PbTiSe₃ (space group Amm2, No. 38); DFT-r2SCAN; me*: 0.90 m0
r-boron nitride, shear strain of +1.5% between the [11̄00] and [112̄0] directions; SCAN; me*: 0.49 m0
ordered ZnSe₀.₅Te₀.₅ (space group Cm, No. 8), in the unit cell of Mn₂SeTe; DFT-r2SCAN; me*: 0.11 m0
C₇H₅Br₂NO₂ (space group P1̄, No. 2); r2SCAN+D3(BJ)-ATM (remark: doubtful); me*: 5.72 m0
RbK₄CuBi₂ (space group R3̄m, No. 166); DFT-r2SCAN; me*: 0.17 m0
CsZnP (space group P-6m2), -0.8% uniaxial strain along [1-100]; r2SCAN+D3(BJ) (remark: doubtful); me*: 0.37 m0
C2P4O4Se3 (space group C2/c); HSE06+D3; me*: 0.94 m0
ruthenium tetroxide (space group C2/c, No. 15), under biaxial strain of -2% in the (100) plane; vdW-DF; me*: 2.37 m0
CdAt2 (space group I-42d); r2SCAN+rVV10; me*: 0.24 m0
In₃Al₃Sb₂As₄ (space group P3m1, No. 156); DFT-r2SCAN; me*: 0.06 m0
C₄H₅IN₂O (space group P1̄, No. 2), 2 GPa; r2SCAN+D3(BJ) (remark: doubtful); me*: 1.44 m0
YAlCO (space group R3̄m, No. 166), [112̄0] axis strained uniaxially by -2.4%; DFT-r2SCAN; me*: 0.39 m0